Calculated properties

Q: What does HISS give for P substituting for Ge (site 5 of 5) in Ge5Si3C6 in Cm (1 in 20) (remark: doubtful: the cell isn't fully relaxed)?
A: The D(E) averaged from about 0.4 eV below to about 0.4 eV above E$_F$ is 0.096 states/eV per atom.

Q: What does PBEsol give for a neutral O vacancy (next to 2 Mo and 1 Nb) in NbMoO4 in I-4m2 (30-atom cell)?
A: The D(E) averaged from about 0.4 eV below to about 0.4 eV above E$_F$ is 0.346 states/eV per atom.